First-principles data

Calculations on Rb2Pu3VO12 in C2/m with r2SCAN+U yield an energy above hull of 167 meV/atom and a density of 6.10 g/cm³. With DFT (r2SCAN), we obtain for Pd5Zn2Al in I4/mmm, tetragonal a mean Bader charge (Pd) of -0.52 e, a mean Bader charge (Zn) of 0.48 e and a mean Bader charge (Al) of 1.66 e.